compound, space group, method, remark, enthalpy of mixing ΔH_mix from the Cmcm end members CeNiAl₄ and CeNiSi₄ [meV atom⁻¹]
CeNiAlSi3, Cmcm, OFR2, doubtful: it includes the strain energy of another functional's geometry, -10.55